Calculated properties

Crystal	System	Method	Remark	net growth per cycle of ruthenium at a deposition temperature of 400 °C [atoms/nm²]
AB-type thermal ALD of Ru on Ru(10-15) (A = RuCp2, B = N2H4)	doses: 10 Pa for 2 s then 100 Pa for 10 s, with 5 s purges	a mean-field microkinetic model on optB88-vdW//rev-vdW-DF2 (worse than guessing on published processes)	this model missed its lab check; every site acts as a step edge in the model; the precursor already loosens a ligand as it lands; the model has no sink for the precursor's carbon, so any that stays limits growth; self-limited growth, with solid C favoured	0.30